{"compound": "ThPuTe6", "space_group": "Amm2", "method": "r2SCAN+rVV10", "electronic density of states N(EF) with SO coupling [per eV per atom]": 0.34}
{"compound": "Mg14AgSn", "space_group": "P4/mmm", "method": "r²SCAN", "electronic density of states N(EF) with SO coupling [per eV per atom]": 0.39}
{"compound": "Ta5Si", "space_group": "Cmmm", "method": "r²SCAN", "electronic density of states N(EF) with SO coupling [per eV per atom]": 0.56, "cohesion energy calculated with SO coupling [eV/atom]": 7.20}
{"compound": "YPt2Al2", "space_group": "P4/nmm", "method": "r²SCAN", "electronic density of states N(EF) with SO coupling [per eV per atom]": 0.55, "cohesion energy calculated with SO coupling [eV/atom]": 5.51}
{"compound": "Ni4AuGa", "space_group": "C2/m", "method": "r²SCAN", "electronic density of states N(EF) with SO coupling [per eV per atom]": 0.96}
{"compound": "Zr2CoAu", "space_group": "P4/mmm", "method": "r²SCAN", "electronic density of states N(EF) with SO coupling [per eV per atom]": 0.83}
{"compound": "Zr3Ir5", "space_group": "Cmmm", "method": "r²SCAN", "electronic density of states N(EF) with SO coupling [per eV per atom]": 0.43, "cohesion energy calculated with SO coupling [eV/atom]": 6.93}
{"compound": "Y5PtAu4", "space_group": "P4/mmm", "method": "r²SCAN", "electronic density of states N(EF) with SO coupling [per eV per atom]": 0.50}
{"compound": "Ca4NiPt", "space_group": "C2/c", "method": "r²SCAN", "electronic density of states N(EF) with SO coupling [per eV per atom]": 0.48, "cohesion energy calculated with SO coupling [eV/atom]": 3.39}
{"compound": "Li2Sr3Tl", "space_group": "P-3m1", "method": "r²SCAN", "electronic density of states N(EF) with SO coupling [per eV per atom]": 0.74}
{"compound": "Y3HfPd12", "space_group": "P4/mmm", "method": "r²SCAN", "electronic density of states N(EF) with SO coupling [per eV per atom]": 0.26}
{"compound": "Cr5Rh6Ir", "space_group": "Immm", "method": "r²SCAN", "electronic density of states N(EF) with SO coupling [per eV per atom]": 0.83, "cohesion energy calculated with SO coupling [eV/atom]": 4.78}
{"compound": "La10In3Sn3", "space_group": "P-62m", "method": "r²SCAN", "electronic density of states N(EF) with SO coupling [per eV per atom]": 0.69}
{"compound": "WFePt2", "space_group": "Pmmm", "method": "r²SCAN", "electronic density of states N(EF) with SO coupling [per eV per atom]": 0.54, "cohesion energy calculated with SO coupling [eV/atom]": 5.85}
{"compound": "Y4GeTe2S", "space_group": "P2/m", "method": "r2SCAN+rVV10", "electronic density of states N(EF) with SO coupling [per eV per atom]": 0.35}
{"compound": "Ti6Ir5Ga", "space_group": "C2/m", "method": "r²SCAN", "electronic density of states N(EF) with SO coupling [per eV per atom]": 0.26}
{"compound": "CaIr3Ga2", "space_group": "P6/mmm", "method": "r²SCAN", "electronic density of states N(EF) with SO coupling [per eV per atom]": 0.73}
{"compound": "ThReI", "space_group": "R-3m", "method": "r2SCAN+rVV10", "electronic density of states N(EF) with SO coupling [per eV per atom]": 0.48}
{"compound": "Ta2Cr3Si", "space_group": "R-3m", "method": "r²SCAN", "electronic density of states N(EF) with SO coupling [per eV per atom]": 0.34, "cohesion energy calculated with SO coupling [eV/atom]": 5.29}
{"compound": "Y4Pd3Au", "space_group": "Pmm2", "method": "r²SCAN", "electronic density of states N(EF) with SO coupling [per eV per atom]": 0.62}
{"compound": "Y5Sc3Sb8", "space_group": "R-3m", "method": "r2SCAN+rVV10", "electronic density of states N(EF) with SO coupling [per eV per atom]": 0.13}
{"compound": "MoNi6Au", "space_group": "P4/mmm", "method": "r²SCAN", "electronic density of states N(EF) with SO coupling [per eV per atom]": 0.45}
{"compound": "La4AgSnO", "space_group": "Cmcm", "method": "r²SCAN", "electronic density of states N(EF) with SO coupling [per eV per atom]": 0.49}
{"compound": "NiSnS", "space_group": "P213", "method": "r²SCAN", "electronic density of states N(EF) with SO coupling [per eV per atom]": 0.10}